Task: estimate the MACE-MPA-0 (machine-learned potential) result for yttrium orthoaluminate (space group P3m1).
Answer: ΔH<sub>f</sub> -3.2 eV/atom
In experiments on YAlO3 (perovskite, Pnma), the formation enthalpy is -1813.4 kJ/mol (298 K).

Q: What does PBEsol give for Ga<sub>3</sub>BSb<sub>4</sub> (space group R3m)?
A: The ΔH<sub>f</sub> is 0.1 eV/atom.